compound  system  theory  remark  energy barrier measured from the isolated adsorbed reactants [eV]  transition-state energy relative to the separately adsorbed products [eV]
the reaction HCOOH* + I* → HCOO* + HI* on Mo(321) precovered with 5.4 I per nm²  1.11 nm² cell  RPBE//rev-vdW-DF2  the layer rearranges into a higher form than its reference, and a lower one may exist; the path's real top is probably higher; only an estimate, as no saddle converged  0.40  0.65